DFT results

| crystal | system | functional | remark | overall activation energy for the domain wall to cross the defect, easier direction [eV] | ΔE_barrier for the DW to pass the defect, overall, harder direction [eV] |
|---|---|---|---|---|---|
| Y impurity replacing Hf at the 180° DW on (010) in the polar o-phase (Pca2_1) of HfO2 | tetragonal pattern retained, polar layers in registry, -2% biaxial strain perpendicular to the polar axis, charge state -1, defect at fractional (0, 0, 0) of the non-polar parent, 52 Å² of wall area per defect, wall motion with oxygen remaining inside its cation tetrahedron | r2SCAN on r2SCAN+rVV10 geometries | not checked against measurements; uncorrected for its images' field, which can attract the wall | 0.458 | 0.587 |
| strontium replacing hafnium paired with a vacancy of oxygen at the 180-degree domain wall on (100) in polar orthorhombic (Pca21) Hf0.5Zr0.5O2 | tetragonal pattern inverted, polar layers in registry, alternating cation planes along c, charge state 0, defect components at fractional (0, 0, 0) and (0.25, -0.25, 0.25) of the non-polar parent, O site with 3-fold coordination, 51 Å² of wall area per defect, wall motion with oxygen crossing the cation plane | LDA on r2SCAN+rVV10 geometries | not checked against measurements; the wall slides freely from some places; a well on the path isn't counted | 1.273 | 1.292 |
| La impurity replacing Hf at the 180° DW on (010) in the polar o-phase (Pca2_1) of HfO2 | tetragonal pattern retained, polar layers in registry, -2% biaxial strain perpendicular to the polar axis, charge state -1, defect at fractional (0, 0, 0) of the non-polar parent, 52 Å² of wall area per defect, wall motion with oxygen remaining inside its cation tetrahedron | HSE06 on r2SCAN+rVV10 geometries | not checked against measurements; the wall slides freely from some places; uncorrected for its images' field, which can attract the wall | 0.483 | 0.830 |